Computed values

sodium orthoniobate in Pmn21, orthorhombic by r2SCAN → theoretical density 2.99 g cm⁻³, atomization energy per atom 5.02 eV/atom; vs lab value: Na3NbO4 (form A, monoclinic, C2/m): density 3.84 g/cm³ (X-ray density, Z = 8, X-ray powder diffraction)
cubic antiperovskite Sr3PbO by r2SCAN → theoretical density 5.85 g cm⁻³, decomposition energy (negative if stable) -46 meV/atom, atomization energy per atom 3.87 eV/atom
BaBeCl4 in I41/a, tetragonal by r²SCAN+rVV10 → theoretical density 3.18 g cm⁻³, decomposition energy (negative if stable) 30 meV/atom, atomization energy per atom 4.25 eV/atom
ScGaN2 in P3m1 by r²SCAN+rVV10 → theoretical density 5.10 g cm⁻³, decomposition energy (negative if stable) 194 meV/atom, atomization energy per atom 5.50 eV/atom
CaAg2SnPo4 in I-42m, tetragonal by r²SCAN+rVV10 → theoretical density 6.55 g cm⁻³, decomposition energy (negative if stable) 171 meV/atom, atomization energy per atom 3.00 eV/atom
NaI2F in P-6m2, hexagonal by r2SCAN → theoretical density 4.01 g cm⁻³, decomposition energy (negative if stable) 211 meV/atom, atomization energy per atom 2.38 eV/atom
Ca3Pt in Pnma, orthorhombic by r2SCAN → theoretical density 4.31 g cm⁻³, decomposition energy (negative if stable) 5 meV/atom, atomization energy per atom 3.62 eV/atom, total density of states (TDOS) at EF 0.56 per eV per atom
Ca3ZnMnO6 in R-3c, rhombohedral by r2SCAN → theoretical density 4.41 g cm⁻³, decomposition energy (negative if stable) -1 meV/atom, atomization energy per atom 5.22 eV/atom
Ruddlesden-Popper strontium orthostannate in I4/mmm, tetragonal by r²SCAN+rVV10 → theoretical density 5.78 g cm⁻³, decomposition energy (negative if stable) 5 meV/atom, atomization energy per atom 5.39 eV/atom
LiAlSnSe4 in I-4, tetragonal by r²SCAN+rVV10 → theoretical density 4.27 g cm⁻³, decomposition energy (negative if stable) 29 meV/atom, atomization energy per atom 3.68 eV/atom
Eu2SnCl6 in P-62m, hexagonal by r²SCAN+rVV10 → theoretical density 4.86 g cm⁻³, atomization energy per atom 4.07 eV/atom
lithium scandate in I41/amd, tetragonal by r2SCAN → theoretical density 3.44 g cm⁻³, decomposition energy (negative if stable) -67 meV/atom, atomization energy per atom 6.07 eV/atom
zirconium cobalt hydride in Cmcm, orthorhombic by r2SCAN → theoretical density 6.37 g cm⁻³, decomposition energy (negative if stable) -62 meV/atom, atomization energy per atom 3.93 eV/atom, total density of states (TDOS) at EF 0.20 per eV per atom; vs lab value: density 6.5 g/cm³
tin(IV) sulfide in R-3m, rhombohedral by r²SCAN+rVV10 → theoretical density 4.38 g cm⁻³, decomposition energy (negative if stable) -86 meV/atom, atomization energy per atom 3.73 eV/atom; vs lab value: SnS2 (P-3m1): density 4.5 g/cm³ (288 to 298 K), cohesive energy 3.49 eV per atom (heats of formation)
CsCl-type potassium hydride by rev-vdW-DF2 → theoretical density 1.77 g cm⁻³, decomposition energy (negative if stable) 64 meV/atom; vs lab value: KH (rock salt, Fm-3m): density 1.43 g/cm³ (X-ray density)
SrHf(BO3)2 in R-3, rhombohedral by r2SCAN → theoretical density 5.25 g cm⁻³, atomization energy per atom 6.96 eV/atom
Ca2RuH6 in Fm-3m, cubic by r2SCAN → theoretical density 3.36 g cm⁻³, decomposition energy (negative if stable) -266 meV/atom; vs lab value: density 3.32 g/cm³ (fluorite-type metal lattice)
CaSc2S4 in Pnma, orthorhombic by r2SCAN → theoretical density 2.93 g cm⁻³, decomposition energy (negative if stable) -1 meV/atom, atomization energy per atom 5.41 eV/atom
ZrI2 in R3m by vdW-DF3-opt2 → theoretical density 6.32 g cm⁻³, decomposition energy (negative if stable) 13 meV/atom
KGeBr2F in P21/m, monoclinic by r²SCAN+rVV10 → theoretical density 3.16 g cm⁻³, decomposition energy (negative if stable) 69 meV/atom, atomization energy per atom 3.39 eV/atom
K2HBr5 in P2/m, monoclinic by r²SCAN+rVV10 → theoretical density 2.99 g cm⁻³, atomization energy per atom 2.51 eV/atom
Hg9O in R-3m, rhombohedral by r2SCAN → theoretical density 12.49 g cm⁻³, decomposition energy (negative if stable) 56 meV/atom, atomization energy per atom 0.73 eV/atom, total density of states (TDOS) at EF 0.28 per eV per atom
K2InSb2 in Cmcm, orthorhombic by r²SCAN+rVV10 → theoretical density 3.85 g cm⁻³, decomposition energy (negative if stable) 35 meV/atom, atomization energy per atom 2.51 eV/atom
Rb4BaSrAg2 in P3m1, trigonal by r²SCAN+rVV10 → theoretical density 2.61 g cm⁻³, decomposition energy (negative if stable) 49 meV/atom, atomization energy per atom 1.81 eV/atom, total density of states (TDOS) at EF 0.68 per eV per atom